{"formula": "orthorhombic Au₃Ba₂In", "sg": "#69", "xc": "r2SCAN", "barium 5d density of states at the Fermi energy per eV per barium atom": 0.66, "gold 5d density of states at the Fermi energy per eV per gold atom": 0.072, "indium 5s density of states at the Fermi energy per eV per indium atom": 0.057, "indium 5p density of states at the Fermi energy per eV per indium atom": 1.45}
{"formula": "tetragonal B₄Fe₄Nd", "sg": "#86", "xc": "r2SCAN", "neodymium 5d density of states at the Fermi energy per eV per neodymium atom": 0.34, "iron 3d density of states at the Fermi energy per eV per iron atom": 0.74, "boron 2p density of states at the Fermi energy per eV per boron atom": 0.084}
{"formula": "Ba4Cd3Tl", "sg": "I4/mmm", "xc": "r2SCAN", "barium 5d density of states at the Fermi energy per eV per barium atom": 0.77, "cadmium 4d density of states at the Fermi energy per eV per cadmium atom": 0.006, "thallium 6s density of states at the Fermi energy per eV per thallium atom": 0.039, "thallium 6p density of states at the Fermi energy per eV per thallium atom": 1.28}
{"formula": "orthorhombic AlCrGe", "sg": "#43", "xc": "r2SCAN", "chromium 3d density of states at the Fermi energy per eV per chromium atom": 0.79, "aluminum 3p density of states at the Fermi energy per eV per aluminum atom": 0.14, "germanium 4s density of states at the Fermi energy per eV per germanium atom": 0.039, "germanium 4p density of states at the Fermi energy per eV per germanium atom": 0.11}
{"formula": "trigonal Al₂MgPd₂Zr", "sg": "#164", "xc": "r2SCAN", "zirconium 4d density of states at the Fermi energy per eV per zirconium atom": 1.52, "palladium 4d density of states at the Fermi energy per eV per palladium atom": 0.27, "aluminum 3p density of states at the Fermi energy per eV per aluminum atom": 0.45}
{"formula": "CrFeAl12", "sg": "Amm2", "xc": "r2SCAN", "chromium 3d density of states at the Fermi energy per eV per chromium atom": 0.84, "iron 3d density of states at the Fermi energy per eV per iron atom": 0.51, "aluminum 3p density of states at the Fermi energy per eV per aluminum atom": 0.15}
{"formula": "Ta2Mn3Sn", "sg": "P63/mmc", "xc": "r2SCAN", "tantalum 5d density of states at the Fermi energy per eV per tantalum atom": 0.64, "manganese 3d density of states at the Fermi energy per eV per manganese atom": 0.52, "tin 5s density of states at the Fermi energy per eV per tin atom": 0.016, "tin 5p density of states at the Fermi energy per eV per tin atom": 0.12}
{"formula": "orthorhombic BiIn₅Mg₄", "sg": "#47", "xc": "r2SCAN", "indium 5s density of states at the Fermi energy per eV per indium atom": 0.11, "indium 5p density of states at the Fermi energy per eV per indium atom": 0.40, "bismuth 6s density of states at the Fermi energy per eV per bismuth atom": 0.044, "bismuth 6p density of states at the Fermi energy per eV per bismuth atom": 0.48}
{"formula": "TiRuRh2", "sg": "P4/mmm", "xc": "r2SCAN", "titanium 3d density of states at the Fermi energy per eV per titanium atom": 1.00, "ruthenium 4d density of states at the Fermi energy per eV per ruthenium atom": 1.31, "rhodium 4d density of states at the Fermi energy per eV per rhodium atom": 0.69}
{"formula": "Y3Rh9Si2Bi3", "sg": "P-62m", "xc": "r2SCAN", "yttrium 4d density of states at the Fermi energy per eV per yttrium atom": 0.33, "rhodium 4d density of states at the Fermi energy per eV per rhodium atom": 0.38, "silicon 3p density of states at the Fermi energy per eV per silicon atom": 0.13, "bismuth 6s density of states at the Fermi energy per eV per bismuth atom": 0.074, "bismuth 6p density of states at the Fermi energy per eV per bismuth atom": 0.23}
{"formula": "CuInZrTe3", "sg": "Pnma", "xc": "r²SCAN+rVV10", "copper 3d density of states at the Fermi energy per eV per copper atom": 0.006, "indium 5s density of states at the Fermi energy per eV per indium atom": 0.009, "indium 5p density of states at the Fermi energy per eV per indium atom": 0.004, "zirconium 4d density of states at the Fermi energy per eV per zirconium atom": 0.083, "tellurium 5s density of states at the Fermi energy per eV per tellurium atom": 0.001, "tellurium 5p density of states at the Fermi energy per eV per tellurium atom": 0.012}
{"formula": "cubic AgAuMg₃", "sg": "#221", "xc": "r2SCAN", "silver 4d density of states at the Fermi energy per eV per silver atom": 0.027, "gold 5d density of states at the Fermi energy per eV per gold atom": 0.040}